| Formula | Case | Method | N_α − N_β at R = 0.15 Å | N_α − N_β at R = 0.2 Å | N_α − N_β at R = 0.25 Å | N_α − N_β at R = 0.3 Å | N_α − N_β at R = 0.35 Å | N_α − N_β at R = 0.4 Å |
|---|---|---|---|---|---|---|---|---|
| free pair of neutral sodium and manganese atoms | lowest electronic state found, spin-unrestricted | scalar-relativistic r2SCAN | 2 | 2 | 2 | 2 | 2 | 2 |